{"compound": "InNbTi2", "space_group": "P4/mmm", "method": "DFT-PBEsol", "electron-phonon resistivity at 300 K [uOhm cm]": 35}
{"compound": "ordered Ba0.2Sr0.8", "space_group": "R-3m", "method": "DFT-PBEsol", "remark": "doubtful", "electron-phonon resistivity at 300 K [uOhm cm]": 48}